1. low-cristobalite SiO₂(101) carrying 4.9 single (Q³) SiOH groups per 100 Å², reaction O-H* + Pd(acac)2 → O-Pd(acac)* + Hacac (first ligand exchange), cell area 1.63 nm²: rev-vdW-DF2//r2SCAN+rVV10 (remark: r2SCAN+rVV10 missed its lab check on barriers; the path ends above the lowest product, and the step's own rise may be far lower) effective activation barrier E_eff (maximum height of any state above any preceding state, desorption included) 2.48 eV
2. 3C-SiC (F-43m) with Tl on 3.12% of the C sites (1.5×10²¹ cm⁻³), periodic array of neutral dopants, at the undoped r2SCAN lattice, no spin-orbit coupling: TASK on r2SCAN geometries (remark: not checked against measurements) computed mean energy of the lowest majority-spin impurity band in the gap above the valence band edge 1.47 eV, computed E_IB,bottom − E_V for the lowest majority-spin impurity band in the gap 1.31 eV, computed E_top − E_VBM of the lowest majority-spin in-gap impurity band 1.81 eV, fractional occupation of the lowest-energy majority-spin impurity band in the gap 100 %, PDOS weight on Tl of the lowest majority-spin in-gap impurity state 31 %, weight on atoms neighboring Tl of the lowest majority-spin impurity band in the band gap 25 %
3. 1T-HfS₂-monolayer-supported Nb5 cluster, minimum-energy configuration found, non-reacted with the surface: r2SCAN+rVV10 (remark: this method missed its lab check) cluster binding energy per atom vs. separated adatoms on the surface (positive = bound) 0.36 eV, energy per metal atom referenced to the bulk phase of the metal 1.94 eV, E_b/n relative to isolated gas-phase atoms (positive = bound) 4.82 eV
4. amorphous InGaZnO_x (In/Ga/Zn molar ratio 5/1/3), O atom (bonded to 1 In and 2 Ga; 2.89 Å from the defect) at an O vacancy holding one H (charge -1; as H on metal; the missing O was bonded to 2 In, 1 Ga and 1 Zn; nearest metals Ga at 1.8 Å, In at 2.1 Å, In at 2.2 Å, Zn at 2.2 Å and In at 3.5 Å): LAK on r2SCAN geometries (remark: such values missed their lab check; a learned potential made the glass; it may ionize in a larger cell; metals trap two of the electrons, and in HSE06 such forms are almost never as stable as charge +1) C_Q (e²qQ/h) of ¹⁷O 5.20 MHz
5. dissociation of adsorbed AlH(CH₃)₂ into adsorbed Al(CH₃)₂ and H on Al/Co-terminated CoAl(110) with 14.3 preadsorbed Al atoms per nm², supercell area of 0.91 nm²: harmonic transition-state theory on r2SCAN+rVV10//rev-vdW-DF2 (remark: the same calculation in rev-vdW-DF2 missed its lab check on clean surfaces' barriers; the slab's lower magnetic state isn't used) log10 of the probability of reaction per surface impingement from the gas at 300 °C 0.0
6. aqueous cleavage of the Si-O bond of Si(C(CH3)3)(CH3)2-OSiH3 (a cluster model of a silylated oxide or low-k film) by HF2⁻, with 3 extra water molecules treated explicitly, 1 mol L⁻¹ etchant, direct pathway involving no adduct: ωB97M-V/SMD//B3LYP-D4 (remark: this method missed its lab check) ΔG‡(25 °C, largest rise from reactants or any earlier minimum) 97.1 kJ mol⁻¹, log10 of the Eyring rate constant per bond (s⁻¹) at 25 °C and 1 M etchant -4.2, decimal logarithm of the second-order Eyring rate coefficient per bond in dm³ mol⁻¹ s⁻¹ at 25 °C and infinite dilution -4.2
7. TiN (space group Fm3̄m), (100) cleavage through a layer of interstitial H, 1 H per 4 primitive 2D cells (2.79 nm⁻²), neutral cell, 2.12 Å interlayer gap at the cut, mixed Ti/N termination on both sides, H at the relaxed free surface after fracture: DFT (r2SCAN) work function φ (of the face with H) 4.43 eV
8. short-circuited WN(0001)/Al₀.₈₆Sc₀.₁₄N(0001)/WN(0001) capacitor with a wurtzite film and N-terminated electrodes, 8 cation planes thick, ordered alloy with zigzag chains of the rarer cation, NiAs-type WN strained to fit the film, abrupt single-domain model, planes numbered from the interface P points away from: r2SCAN+rVV10 (remark: not checked against measurements; an electrode reconstructed) out-of-plane polar shift between the cation and anion sublattices at cation layer 1 0.40 Å, out-of-plane polar shift between the cation and anion sublattices at cation layer 2 0.55 Å, out-of-plane polar shift between the cation and anion sublattices at cation layer 3 0.56 Å, out-of-plane polar shift between the cation and anion sublattices at cation layer 4 0.56 Å, out-of-plane polar shift between the cation and anion sublattices at cation layer 5 0.56 Å, out-of-plane polar shift between the cation and anion sublattices at cation layer 6 0.56 Å